DFT results

LAK + Landauer transport predicts that the [1-10] symmetric tilt grain boundary Σ9(114) in fcc iridium (remark: the same calculation in r2SCAN missed its lab check; a lower structure may exist) has an areal resistance of 0.573 fΩ m², an average electron reflection coefficient of 53.6 % and an area-normalized Landauer conductance of 0.9355 ×10¹⁵ S/m². LAK + Landauer transport gives the fcc Cu(111) / about 10 Å of melt-quenched W2B / fcc Cu(111) junction (the lowest in energy of 3 small samples, listed from the bottom up, close-packed rows parallel, the two leads aligned) (remark: the same calculation in r2SCAN missed its lab check on sharp joins of pure metals; a learned potential made the glass; the film has reacted with the leads) an areal resistance of 2.39 fΩ m², an average electron reflection coefficient of 72.7 % and an area-normalized Landauer conductance of 0.3040 ×10¹⁵ S/m². PBEsol + spin-orbit coupling + Landauer transport gives the Σ3 [1-10] (110)/(114) asymmetrical tilt grain boundary in bcc tantalum (remark: the same calculation in r2SCAN missed its lab check; may depend on the cell's size) an areal resistance of 1.14 fΩ m², a mean electron reflectivity seen from the (110) grain of 66.3 %, a mean electron reflectivity seen from the (114) grain of 67.3 % and an area-normalized Landauer conductance of 0.5879 ×10¹⁵ S/m². PBEsol + Landauer transport predicts that the fcc Rh(111) / 15 atomic planes of N-terminated rock-salt TiN(111) / fcc Rh(111) junction (listed from the bottom up, matched at 9:7:9 surface cells, strained by up to 1.2%, each crystal's close-packed rows turned from the last one's by 19° then 19°, the two leads twinned) (remark: the same calculation in r2SCAN missed its lab check on sharp joins of pure metals; an idealized interface) has an areal resistance of 2.22 fΩ m², an average electron reflection coefficient of 82.9 % and an area-normalized Landauer conductance of 0.3734 ×10¹⁵ S/m². PBEsol + Landauer transport gives the Σ33 (441)[1-10] symmetric tilt grain boundary in fcc Rh (remark: the same calculation in r2SCAN missed its lab check; a lower structure may exist; may depend on the cell's size) an areal resistance of 0.407 fΩ m², an average electron reflection coefficient of 48.2 % and an area-normalized Landauer conductance of 1.186 ×10¹⁵ S/m². PBEsol + Landauer transport predicts that the Σ77 (8-23)[11-2] symmetric tilt grain boundary in bcc W (remark: the same calculation in r2SCAN missed its lab check) has an areal resistance of 1.41 fΩ m², an average electron reflection coefficient of 57.0 % and an area-normalized Landauer conductance of 0.4052 ×10¹⁵ S/m². r2SCAN + Landauer transport predicts that an hcp Ru bicrystal boundary of symmetric tilt type, GB plane (10-14), tilt axis [1-210] (remark: this method missed its lab check; may not be converged) has an areal resistance of 0.507 fΩ m², an average electron reflection coefficient of 47.0 % and an area-normalized Landauer conductance of 0.9280 ×10¹⁵ S/m². r2SCAN + Landauer transport gives the Os-rich (1 1 1) antiphase boundary with displacement vector 1/2[1 -1 1] in CsCl-type OsAl (remark: this method missed its lab check on pure metals' clean boundaries) an areal resistance of 3.59 fΩ m², an average electron reflection coefficient of 83.2 % and an area-normalized Landauer conductance of 0.2318 ×10¹⁵ S/m². PBEsol + spin-orbit coupling + Landauer transport predicts that the asymmetric (-9 3 4)/(-5 -1 20) grain boundary with a misorientation of 60° in C11b WSi2 (remark: the same calculation in r2SCAN missed its lab check on pure metals' clean boundaries; a form of nearly equal energy has another resistance; sensitive to the cell, as the crystal has few channels) has an areal resistance of 14.7 fΩ m², a mean electron reflectivity seen from the (-9 3 4) grain of 65.9 %, a mean electron reflectivity seen from the (-5 -1 20) grain of 72.0 % and an area-normalized Landauer conductance of 0.04684 ×10¹⁵ S/m². r2SCAN + Landauer transport predicts that the bcc Mo(110)/C40 TaSi2(0001) interface (stacking from bottom to top, 11:4 coincidence cell, strain ≤ 2.2%, close-packed rows rotated by 11° from one crystal to the next) (remark: this method missed its lab check on sharp joins of pure metals; an idealized interface) has an areal resistance of 2.38 fΩ m², a mean electron reflection probability for incidence from the lower Mo of 79.6 %, a mean backscattering probability for electrons from the upper TaSi2 of 31.9 % and an area-normalized Landauer conductance of 0.2347 ×10¹⁵ S/m². r2SCAN + Landauer transport gives the Σ5 (001) twist grain boundary in L12 Al3Sc (remark: this method missed its lab check on pure metals' clean boundaries) an areal resistance of 1.80 fΩ m², an average electron reflection coefficient of 51.0 % and an area-normalized Landauer conductance of 0.2842 ×10¹⁵ S/m². PBEsol + Landauer transport predicts that the asymmetric 52.2° grain boundary (5 -11 3)/(-5 -9 7) (Σ31) in fcc Al (remark: the same calculation in r2SCAN missed its lab check) has an areal resistance of 0.308 fΩ m², a mean electron reflectivity seen from the (5 -11 3) grain of 32.3 %, a mean electron reflectivity seen from the (-5 -9 7) grain of 30.7 % and an area-normalized Landauer conductance of 1.021 ×10¹⁵ S/m². PBEsol + Landauer transport gives the hcp Ru(0001) / Ti-terminated C49 TiSi2(010) junction (stacking from bottom to top, 12:6 coincidence cell, strain ≤ 1.8%, close-packed rows rotated by 14° from one crystal to the next) (remark: the same calculation in r2SCAN missed its lab check on sharp joins of pure metals; an idealized interface) an areal resistance of 6.57 fΩ m², a mean electron reflection probability for incidence from the lower Ru of 93.4 %, a mean backscattering probability for electrons from the upper TiSi2 of 51.6 % and an area-normalized Landauer conductance of 0.1103 ×10¹⁵ S/m². PBEsol + Landauer transport predicts that the Σ3 asymmetric tilt grain boundary in face-centred cubic copper that joins an (44-5) plane to an (-2-27) plane about the [1-10] tilt axis (remark: the same calculation in r2SCAN missed its lab check) has an areal resistance of 0.121 fΩ m², a mean electron reflectivity seen from the (44-5) grain of 11.0 %, a mean electron reflectivity seen from the (-2-27) grain of 12.8 % and an area-normalized Landauer conductance of 0.9909 ×10¹⁵ S/m². r2SCAN + Landauer transport gives the Σ59 (7-13)[11-2] symmetric tilt grain boundary in rock-salt TiN (remark: this method missed its lab check on pure metals' clean boundaries; may not be converged) an areal resistance of 1.37 fΩ m², an average electron reflection coefficient of 62.6 % and an area-normalized Landauer conductance of 0.4570 ×10¹⁵ S/m². r2SCAN + Landauer transport predicts that the asymmetric 94° grain boundary (-1 -2 1)/(-3 -2 5) in FeB-type TiSi (remark: this method missed its lab check on pure metals' clean boundaries) has an areal resistance of 6.22 fΩ m², a mean electron reflectivity seen from the (-1 -2 1) grain of 60.1 %, a mean electron reflectivity seen from the (-3 -2 5) grain of 59.7 % and an area-normalized Landauer conductance of 0.09636 ×10¹⁵ S/m². PBEsol + Landauer transport predicts that the bcc Mo(110) / D022 Al3V(112) junction (stacking from bottom to top, 11:3 coincidence cell, strain ≤ 0.7%, close-packed rows rotated by 18° from one crystal to the next) (remark: the same calculation in r2SCAN missed its lab check on sharp joins of pure metals; an idealized interface; sensitive to the cell, as the crystal has few channels; its magnetic state is unsure) has an areal resistance of 8.87 fΩ m², a mean electron reflection probability for incidence from the lower Mo of 93.9 %, a mean backscattering probability for electrons from the upper Al3V of 33.4 % and an area-normalized Landauer conductance of 0.07185 ×10¹⁵ S/m². LAK + Landauer transport predicts that the Σ17 symmetric tilt CSL boundary with GB plane (410) and rotation axis [001] in fcc Au (remark: the same calculation in r2SCAN missed its lab check) has an areal resistance of 0.180 fΩ m², an average electron reflection coefficient of 13.7 % and an area-normalized Landauer conductance of 0.7619 ×10¹⁵ S/m². r2SCAN + Landauer transport gives the Σ3 (55-1)/(117)[1-10] asymmetric tilt grain boundary in CsCl-type RuAl (remark: this method missed its lab check on pure metals' clean boundaries) an areal resistance of 1.53 fΩ m², a mean electron reflectivity seen from the (55-1) grain of 68.1 %, a mean electron reflectivity seen from the (117) grain of 65.8 % and an area-normalized Landauer conductance of 0.4385 ×10¹⁵ S/m². r2SCAN + Landauer transport predicts that the N-terminated rock-salt TaN(111) / Al-terminated θ-CuAl2(110) junction (stacking from bottom to top, 7:3 coincidence cell, strain ≤ 1.6%, close-packed rows rotated by 17° from one crystal to the next) (remark: this method missed its lab check on sharp joins of pure metals; an idealized interface; may not be converged) has an areal resistance of 5.43 fΩ m², an average interface reflection coefficient for electrons coming from the TaN below of 90.5 %, a mean backscattering probability for electrons from the upper CuAl2 of 82.2 % and an area-normalized Landauer conductance of 0.1589 ×10¹⁵ S/m². LDA + Landauer transport predicts that a pair of C40-VSi2(0001) leads joined through 7 × 10¹⁴ atoms cm⁻² of fluorine (from bottom to top, no twist between close-packed directions) (remark: the same calculation in r2SCAN missed its lab check on sharp joins of pure metals; an idealized interface; its magnetic state is unsure; a lower structure may exist) has an areal resistance of 4.44 fΩ m², an average electron reflection coefficient of 66.1 % and an area-normalized Landauer conductance of 0.1490 ×10¹⁵ S/m². LAK + Landauer transport predicts that the asymmetric 48.6° grain boundary (2 -5 0)/(-14 -1 8) (Σ87) in fluorite CoSi2 (remark: the same calculation in r2SCAN missed its lab check on pure metals' clean boundaries; without spin, though a magnetic state lies lower) has an areal resistance of 2.91 fΩ m², a mean electron reflectivity seen from the (2 -5 0) grain of 69.5 %, a mean electron reflectivity seen from the (-14 -1 8) grain of 70.0 % and an area-normalized Landauer conductance of 0.2395 ×10¹⁵ S/m². PBEsol + Landauer transport predicts that the Σ17 (530)[001] symmetric tilt grain boundary in bcc Nb (remark: the same calculation in r2SCAN missed its lab check) has an areal resistance of 0.536 fΩ m², an average electron reflection coefficient of 50.6 % and an area-normalized Landauer conductance of 0.9440 ×10¹⁵ S/m². r2SCAN + Landauer transport predicts that the fcc Cu(111) / bcc Mo(110) junction (energetically best of 3 small realizations, bottom/top, coincidence cell of 10:8 surface cells, strained by ≤ 0.9%, close-packed directions 6° apart, ≈50% of atoms swapped at random between the two planes in contact) (remark: this method missed its lab check on sharp joins of pure metals; the mixing is imposed, and needn't be stable) has an areal resistance of 1.17 fΩ m², a mean electron reflection probability for incidence from the lower Cu of 56.1 %, an average reflection probability R for electrons incident from the upper Mo side of 58.1 % and an area-normalized Landauer conductance of 0.4871 ×10¹⁵ S/m².